Simulation summary

Calculations on a surface Zn atom (bonded to 3 O, and to S of the adsorbate; 1.5 Å below the adsorbate-free surface's top heavy atom; one of 2 alike) beside reacted EtSH (split into C2H5S (on Zn) and H (on O)) on bare amorphous InGaZnO4 (coverage 0.86 per nm²) with r²SCAN ΔSCF on r²SCAN+rVV10 geometries (remark: its lab check passed, but had no case like this; one small patch, and a learned potential made the glass; its calibration, in a metal, may not carry over; other products may be lower) yield a core-level Zn 2p3/2 binding energy (from the vacuum level of the adsorbate-free surface, calibrated to one measured line) of 1027.30 eV. With HSE06 ΔSCF on r²SCAN+rVV10 geometries, we obtain for a Zn atom (in C2H5Zn; bonded to C, and to 2 O of the surface) of the adsorbed product of the step O-H* + ZnEt2 → O-ZnEt* + C2H6 on hydroxylated wurtzite ZnO(0001), with 5.6 bridging OH per nm² (coverage 0.92 per nm²) (remark: its lab check passed, but had no case like this; the slab has an unscreened polarization field; the slab's own field lowers the top's lines by roughly 0.2 eV against the substrate's; its calibration, in a metal, may not carry over; the product may have lower forms) a core-level Zn 2p3/2 binding energy (from the vacuum level of the adsorbate-free surface, calibrated to one measured line) of 1024.87 eV.